Computed values

Compound	Space group	Case	Theory	Remark	Result	experiment
MnOsPtGa	F-43m	-	PET-OMat-S (machine-learned potential)	not the ground state	longitudinal speed of sound in a polycrystal 4.492 km/s; transverse speed of sound in a polycrystal 2.203 km/s; elastic Debye temperature 303.1 K	-
cubic SrF2	-	-2.25% biaxial strain in the (001) plane, other dimensions held	LDA	-	energy relative to the unstrained cell 9.998 meV/atom; mean in-plane stress, positive in tension -4.953 GPa	-
wurtzite AlN	-	-	GW (G₀W₀@PBE)	-	calculated band gap 5.49 eV	band gap = 6.28 eV (wurtzite, 300 K)
CdZn2Te3	I-4m2	+4.5% shear strain between [001] and [110]	r2SCAN+D3(BJ)-ATM	without LO-TO splitting	highest zone-center phonon 187 cm⁻¹	-
Nb2S5	Cmmm	-	rSCAN	doubtful: it includes the strain energy of another functional's geometry	formation energy -0.68 eV per atom	-
cubic PbTiO3	Pm-3m	-	HSE06	-	calculated band gap 2.71 eV	-
AuIn	P4/mmm	-	r2SCAN	doubtful	mean Fermi velocity 10.09 10⁵ m/s	-
Ag2SnCl6	Fm-3m	-	r2SCAN	-	calculated smallest direct gap 2.168 eV	-
KO3Br	R3m	-3% biaxial strain in the (0001) plane, other dimensions held	CHGNet 0.3.0 (machine-learned potential)	-	energy relative to the unstrained cell 5.681 meV/atom; mean in-plane stress, positive in tension -1.659 GPa	-
K2NiF4-type Sr2SnO4	I4/mmm	-	r2SCAN+rVV10	-	hole mass (harmonic mean over directions) 1.374 m_e	-
FeCoPtNi	Pmmm	-1.6% biaxial strain in the (001) plane	PW91	-	density of states within about 0.2 eV of the Fermi level 0.661 states/eV per atom; mean Fermi velocity 3.574 10⁵ m/s; spin polarisation near the Fermi level -40.53 %; largest spin moment on one atom 2.910 μB; energy relative to the unstrained cell 5.703 meV/atom; mean in-plane stress, positive in tension -5.716 GPa	-
ScInN2	R-3m	-	PET-OMat-S (machine-learned potential)	without LO-TO splitting	highest zone-center phonon 545 cm⁻¹	-
H4NF	P63mc	-1% biaxial strain in the (0001) plane	LDA	-	calculated smallest direct gap 6.392 eV	-
Ru2IrPdSi8	R3m	at 6 GPa	PBEsol	-	lattice constant a 3.806 Å; lattice constant c 41.98 Å; density 6.862 g/cm³; mean distance to the nearest neighbour 2.412 Å; mean distance from the Ir site to its 8 nearest neighbours 2.434 Å	-
SnSiS2Se2	-	sheet	RPBE	-	calculated band gap 0.17 eV	-
Ni6TlAlN2	P4/mmm	+0.75% biaxial strain in the (001) plane	PBEsol	-	density of states within about 0.2 eV of the Fermi level 0.556 states/eV per atom; energy relative to the unstrained cell 1.173 meV/atom; mean in-plane stress, positive in tension 2.303 GPa	-
pyrochlore La2Sn2O7	-	-4.5% biaxial strain in the (001) plane	PBEsol	-	hole mass (harmonic mean over directions) 0.952 m_e; energy relative to the unstrained cell 53.69 meV/atom; mean in-plane stress, positive in tension -14.01 GPa	-
GaAlN2	P3m1	-1.5% uniaxial strain along [1-100], other dimensions held	LAK	-	calculated band gap 3.69 eV	-
fcc Au	-	at 4 GPa	revPBE	-	density of states within about 0.2 eV of the Fermi level 0.277 states/eV per atom; mean Fermi velocity 13.62 10⁵ m/s	-
Cd4SSeTe2	Pm	at 4 GPa	MACE-MPA-0 (machine-learned potential)	-	lowest optical phonon at the zone centre (negative if imaginary) 15.20 cm⁻¹	-
Pd3Cu3Sn2	R-3m	-	LDA	-	calculated band gap 0.00 eV	-
Pb6PAs3	R-3m	+1.5% biaxial strain in the (0001) plane	PBEsol	-	lattice constant a 9.744 Å; lattice constant c 11.87 Å; density 7.652 g/cm³; mean distance to the nearest neighbour 2.937 Å; shortest distance from As to its first shell of neighbours 2.963 Å; longest distance from As to its first shell of neighbours 3.012 Å	-
KScSn2O6	P4/mmm	-	PBEsol	-	formation energy -1.90 eV per atom	-
PtTe	R-3m	-3.6% biaxial strain in the (10-10) plane	rev-vdW-DF2	-	density of states within about 0.2 eV of the Fermi level 0.493 states/eV per atom; mean Fermi velocity 7.929 10⁵ m/s; energy relative to the unstrained cell 17.38 meV/atom; mean in-plane stress, positive in tension -3.384 GPa	-
cubic Sr2NiWO6	-	-2.4% biaxial strain in the (111) plane	PBEsol	-	magnetic moment 0.20 μB per atom	-
PbSi4C5	R3m	-	GFN1-xTB (tight binding)	-	volume 12.3 Å³ per atom	-
ScIn2AlO6	R3	+2% uniaxial strain along [1-100]	PBEsol	doubtful: the differences between the cells may be largely numerical noise or rounding	hole mass (harmonic mean over directions) 2.762 m_e	-
HfZrCSe	R3m	-1.2% biaxial strain in the (0001) plane	WC	-	volume 15.9 Å³ per atom	-
ZrNbCN	R3m	+1% uniaxial strain along [11-20]	PET-MAD-S 1.6 (machine-learned potential)	-	energy relative to the unstrained cell 1.170 meV/atom; uniaxial stress, positive in tension 3.305 GPa	-
TiLi2Al	Fm-3m	-	PBE	without LO-TO splitting	highest zone-center phonon 461 cm⁻¹	-
rock-salt TiN	Fm-3m	-	PBE	without LO-TO splitting	highest zone-center phonon 507 cm⁻¹	-
InBNSb	Pmm2	-	PBE	-	volume 19.1 Å³ per atom	-